PET-OMat-S (machine-learned potential) predicts that the (110) surface of TiWCr2N2 in P4mm (4.1 Å film) has a surface energy σ of 1.64 J m⁻².

DFT (r2SCAN) predicts that a zirconium atom occupying a scandium lattice site (14-fold site) in Sc$_4$PtCu$_2$Ga in R$\bar{3}$m (1 out of 16) has a density of electronic states g(E) within roughly 0.4 eV on either side of the Fermi level of 0.627 states/eV per atom.

EAM (force field) gives Zr$_3$Fe in P4/mmm a min. optical phonon freq. at Γ (imag. as negative) of 123.0 cm-1.

DFT (r2SCAN) gives a sheet of TaSnSe4 in C2/m (3 layers) a density of electronic states g(E) within roughly 0.2 eV on either side of the Fermi level of 0.401 states/eV per atom.

DFT (r2SCAN) gives the (110) zircon-type thulium vanadate surface (5.0 Å thin film) a maximum spin magnetic moment on a single atom of 1.934 Bohr magnetons.

DFT (LDA) gives a phosphorus atom occupying an oxygen lattice site (site 4 of 4) in NaI$_3$O$_8$ in P$\bar{4}$ (x_P = 6.25%) a calculated energy gap between occupied and unoccupied states of 0.209 eV.

hybrid DFT (HSE06) predicts that a neutral germanium vacancy in Y$_4$Ir$_7$Ge$_6$ in Im$\bar{3}$m (34-atom supercell) has a density of electronic states g(E) within roughly 0.4 eV on either side of the Fermi level of 0.370 states/eV per atom.

DFT (r2SCAN) predicts that an iridium atom occupying a cobalt lattice site (site 3 of 3) in Fe$_6$Co$_5$Pd in P$\bar{3}$m1 (1 out of 15) has an energy of substitution of 0.12 eV.

DFT-PBEsol predicts that a manganese atom occupying a chromium lattice site (next to 1 Cr, 1 Se and 5 Te) in Cr$_5$Te$_6$Se$_2$ in C2/m (1 out of 10) has a density of electronic states g(E) within roughly 0.4 eV on either side of the Fermi level of 0.445 states/eV per atom, a spin polarization P close to the Fermi level of 48.03 %, a total spin magnetic moment of the cell of 29.05 Bohr magnetons and a maximum spin magnetic moment on a single atom of 3.260 Bohr magnetons.

hybrid DFT (HSE06) predicts that the (100) surface of MgHf2In3 in Cmmm (4.2 Å film) has a work function of 3.87 eV.

PET-OMat-S+D3(BJ) (machine-learned potential) predicts that the (001) CsYbI$_3$ surface in Pnma (8.3 Å thin film) has a surface energy σ of 0.31 J m⁻².

PET-OMat-S (machine-learned potential) predicts that Nb$_7$Ru in I4/mmm has a modulus of rigidity (Hill average) of 38.88 GPa, an aggregate Young's modulus Y (VRH) of 109.2 GPa, a stiffness matrix element C11 of 237.2 GPa, a stiffness matrix element C12 of 189.3 GPa, a stiffness matrix element C13 of 141.7 GPa and a stiffness matrix element C33 of 279.9 GPa.